First-principles data

potassium sodium iridium chloride (K2NaIrCl6) (I4/m) was studied in r²SCAN+rVV10 shifted to the HSE06 gap, where its refractive index at 589 nm (across c) equals 1.84 and its refractive index at 589 nm (along c) equals 1.83.
cesium erbium manganese chloride (CsErMnCl6) (P312) was studied in r²SCAN+U+rVV10 shifted to the HSE06 gap, where its refractive index at 589 nm (across c) equals 1.67 and its refractive index at 589 nm (along c) equals 1.66.
Within r²SCAN shifted to the HSE06 gap, potassium calcium copper hydride (KCaCuH4) (P2_1/m) is found to have a refractive index at 589 nm (nearly perpendicular to the ab plane) of 1.92, a refractive index at 589 nm (along b) of 1.99 and a refractive index at 589 nm (at 6° from a) of 2.01.
Within r²SCAN shifted to the HSE06 gap, NaLaSe2O8 (P-1) is found to have a refractive index at 589 nm (at 26° from c) of 1.73, a refractive index at 589 nm (at 8° from b) of 1.73 and a refractive index at 589 nm (at 16° from a) of 1.78.
Within r²SCAN shifted to the HSE06 gap, gadolinium bismuth vanadium oxide (GdBi3V4O16) (C222) is found to have a refractive index at 589 nm (along a) of 2.48, a refractive index at 589 nm (along b) of 2.23 and a refractive index at 589 nm (along c) of 2.23.
NaBa2Cu3S5 (C2/m) was studied in r²SCAN shifted to the HSE06 gap, where its refractive index at 589 nm (at 31° from c) equals 2.46, its refractive index at 589 nm (along b) equals 2.57 and its refractive index at 589 nm (at 39° from a) equals 2.59.
C16H26Cl4N2O8Pt (P-1) was studied in r²SCAN+rVV10 shifted to the HSE06 gap, where its refractive index at 589 nm (at 57° from b) equals 1.64, its refractive index at 589 nm (at 35° from b) equals 1.79 and its refractive index at 589 nm (at 44° from c) equals 1.96.
Within r²SCAN+rVV10 shifted to the HSE06 gap, ZnSeBr (P2/m) is found to have a refractive index at 589 nm (at 33° from c) of 2.19, a refractive index at 589 nm (along b) of 2.23 and a refractive index at 589 nm (at 47° from a) of 2.42.